First-principles data

Q: What does r²SCAN give for Ni3Si7P10 (space group Cm, no. 8)?
A: The D_calc is 3.28 g/cc, the cohesive energy per atom is 4.32 eV atom⁻¹ and the Fermi-level density of states is 0.311 per eV per atom.

Q: What does r²SCAN give for Hg4Ca3Po (space group R-3m, no. 166)?
A: The D_calc is 8.31 g/cc, the E_compound − E_competing phases is 35 meV per atom, the cohesive energy per atom is 2.05 eV atom⁻¹ and the Fermi-level density of states is 0.32 per eV per atom.

Task: estimate the r2SCAN+rVV10 result for Hf2NF2 (space group P-3m1, no. 164).
Answer: D_calc 10.93 g/cc, E_compound − E_competing phases 350 meV per atom, cohesive energy per atom 6.54 eV atom⁻¹ and Fermi-level density of states 0.20 per eV per atom

Task: estimate the r²SCAN result for Y2CaH4O2 (space group I4/mmm, no. 139).
Answer: D_calc 3.55 g/cc, E_compound − E_competing phases 43 meV per atom and cohesive energy per atom 4.67 eV atom⁻¹

Q: What does r2SCAN+rVV10 give for Ba3Mg2Au2Te2 (space group R-3m)?
A: The D_calc is 5.95 g/cc, the E_compound − E_competing phases is 107 meV per atom, the cohesive energy per atom is 3.72 eV atom⁻¹ and the Fermi-level density of states is 0.11 per eV per atom.

Q: What does r2SCAN+rVV10 give for BiHF6 (space group P-1, no. 2)?
A: The D_calc is 5.41 g/cc and the cohesive energy per atom is 3.17 eV atom⁻¹.

Q: What does r2SCAN+rVV10 give for MgCs2H4 (space group I4/mmm, no. 139)?
A: The D_calc is 3.70 g/cc, the E_compound − E_competing phases is 0 meV per atom and the cohesive energy per atom is 2.18 eV atom⁻¹.

Q: What does r²SCAN give for InScS2Cl2 (space group P2/c, no. 13)?
A: The D_calc is 3.29 g/cc, the E_compound − E_competing phases is 68 meV per atom and the cohesive energy per atom is 4.13 eV atom⁻¹.

Q: What does r²SCAN give for SnTl2S2 (space group Fddd, no. 70)?
A: The D_calc is 6.53 g/cc, the E_compound − E_competing phases is 30 meV per atom and the cohesive energy per atom is 3.11 eV atom⁻¹.

Task: estimate the r²SCAN result for SrS2C2N2 (space group C2/c, no. 15).
Answer: D_calc 2.48 g/cc, E_compound − E_competing phases 189 meV per atom and cohesive energy per atom 5.16 eV atom⁻¹

Task: estimate the r2SCAN+rVV10 result for AgSrGe (space group P63/mmc, no. 194).
Answer: D_calc 5.88 g/cc, E_compound − E_competing phases 53 meV per atom, cohesive energy per atom 3.51 eV atom⁻¹ and Fermi-level density of states 0.52 per eV per atom

Task: estimate the HSE06 result for PtBa2O (space group I4/mcm, no. 140).
Answer: D_calc 7.82 g/cc and E_compound − E_competing phases 101 meV per atom

Task: estimate the r²SCAN result for Ti4Mo2ZnGe (space group P4/mmm).
Answer: D_calc 6.93 g/cc, cohesive energy per atom 4.79 eV atom⁻¹ and Fermi-level density of states 0.647 per eV per atom

Task: estimate the r²SCAN result for OsFeSi2 (space group Fm-3m, no. 225).
Answer: D_calc 10.81 g/cc, E_compound − E_competing phases 117 meV per atom, cohesive energy per atom 5.79 eV atom⁻¹ and Fermi-level density of states 0.10 per eV per atom

Q: What does r²SCAN give for NaIOF2 (space group Cmcm, no. 63)?
A: The D_calc is 3.85 g/cc, the E_compound − E_competing phases is 135 meV per atom and the cohesive energy per atom is 2.95 eV atom⁻¹.

Task: estimate the r2SCAN+rVV10 result for TlSbO3 (space group Fd-3m, no. 227).
Answer: D_calc 8.41 g/cc, E_compound − E_competing phases 49 meV per atom and cohesive energy per atom 4.12 eV atom⁻¹